{"compound": "O3-NaRhO2", "system": "calcium dopant on a sodium site (CaNa), 25% Ca doping", "method": "PBEsol", "lattice parameter a [angstrom]": 3.191, "cell length c [angstrom]": 14.87, "⟨d⟩ from the doped site to its 6 NNs [angstrom]": 2.359, "relative change in volume per atom [%]": 1.395}
{"compound": "Nb2AsP", "space_group": "Imm2", "system": "(010) surface, 6.8 Å film", "method": "PBE", "average DOS within approximately ±0.2 eV of the Fermi level [states/eV per atom]": 0.568}
{"compound": "rhombohedral PbMgSeTe (11-20)", "space_group": "R3m, #160", "system": "8.5 Å thick film", "method": "r2SCAN", "remark": "doubtful: it includes the strain energy of another functional's geometry", "specific surface energy [J m-2]": 0.32}
{"compound": "trigonal PdCoNi", "space_group": "P3m1, #156", "method": "LDA", "magnetic moment [μ_B/atom]": 0.91}
{"compound": "rhombohedral ordered In0.2Ga0.4Al0.4Sb (11-20)", "space_group": "R3m, #160", "system": "6.6 Å thick film", "method": "PBE", "ionization potential [eV]": 4.57}
{"compound": "monoclinic Li2ZrO3", "method": "PBEsol", "remark": "doubtful: it includes the strain energy of another functional's geometry", "enthalpy of formation [eV atom⁻¹]": -2.87, "measured": "formation enthalpy = -1760.2 kJ/mol (298.15 K)"}
{"compound": "tetragonal FeCl2 (100)", "space_group": "P4_2/mnm, #136", "system": "11.9 Å thick film", "method": "PBE", "remark": "not the ground state", "work function [eV]": 5.55}
{"compound": "monoclinic ordered Sn0.25Si0.25Ge0.5S2", "space_group": "C2, #5", "method": "PBE", "mean bond length at the Ge site for 4-fold coordination [angstrom]": 2.259, "mean bond length at the Sn site for 4-fold coordination [angstrom]": 2.439}